First-principles data

SmAgO2 (R-3m, #166) was studied in the study of doping limits (r2SCAN, against HSE06's band edges), where its E_C − E_F at the n-type doping limit equals 1.46 eV, its lowest Fermi level attainable by p-type doping, referenced to the VBM equals 0.52 eV and its lesser of the p-type doping limit above E_V and the n-type doping limit below E_C equals 0.52 eV.
Within the study of doping limits (r2SCAN+rVV10, against HSE06's band edges), MgGa2Se2S2 (R-3m, #166) is found to have an E_C − E_F at the n-type doping limit of -0.14 eV, a lowest Fermi level attainable by p-type doping, referenced to the VBM of 0.61 eV and a lesser of the p-type doping limit above E_V and the n-type doping limit below E_C of -0.14 eV.